DFT results

LaPd₃(100)/calcium oxide (100) by r2SCAN+rVV10 with HSE06 band edges (remark: this method failed a lab check: a barrier's change between two metals on one substrate) => n-SBH 2.78 eV, p-SBH 2.54 eV
Nb₅Se₄(110)/KLaTe₂(101̄4) by r2SCAN+rVV10 with HSE06 band edges (remark: this method failed a lab check: a barrier's change between two metals on one substrate) => n-SBH 0.81 eV, p-SBH 1.15 eV
Mo3Si on Si(110), with segregated Pt by r2SCAN with HSE06 band edges (remark: this method failed its lab check) => n-SBH 0.52 eV, p-SBH 0.60 eV
interstitial O at the C49-TiSi₂(010)/Si(001) interface, 2D concentration of 1.69×10¹⁴ atoms per cm² by HSE06 (remark: another sort of site lies lower; an idealized interface; the same calculation in r2SCAN failed its lab check) => Φ_Bn 0.78 eV, p-type SBH 0.37 eV
scandium monosilicide/silicon(110), with segregated La by r2SCAN with HSE06 band edges (remark: this method failed its lab check) => n-SBH 0.43 eV, p-SBH 0.69 eV
terbium arsenide (100)/Ba₃As₂O₈(0001) by r2SCAN+rVV10 with HSE06 band edges (remark: this method failed a lab check: a barrier's change between two metals on one substrate; 4f levels left out) => n-SBH 1.91 eV, p-SBH 4.36 eV
hafnium ditelluride (0001)/zinc tin arsenide (110) by r2SCAN+rVV10 with HSE06 band edges (remark: this method failed a lab check: a barrier's change between two metals on one substrate) => n-SBH 0.52 eV, p-SBH 0.13 eV
amorphous Be0.9Mg0.1O1 on 4H-SiC by r2SCAN with hybrid band edges (remark: a learned potential made the glass; this method failed a lab check: barrier for electrons) => CBO (Be₀.₉Mg₀.₁O₁ minus 4H-SiC) 2.084 eV
rhenium trioxide/SiGe(110) by r2SCAN with HSE06 band edges (remark: this method failed its lab check) => n-SBH 0.88 eV, p-SBH 0.16 eV
ruthenium(0001)–delafossite-structured copper aluminum oxide (011̄2) interface by r2SCAN+rVV10 with HSE06 band edges => n-SBH 1.73 eV
hafnium nitride/SiGe(001) by r2SCAN with HSE06 band edges (remark: this method failed its lab check) => n-SBH 0.82 eV, p-SBH 0.21 eV
C_Si at the NiSi(100)/Si(111) interface, 2D concentration of 1.3×10¹⁴ atoms per cm² by r2SCAN (remark: another sort of site lies lower; an idealized interface; this method failed its lab check) => Φ_Bn 0.37 eV, p-type SBH 0.40 eV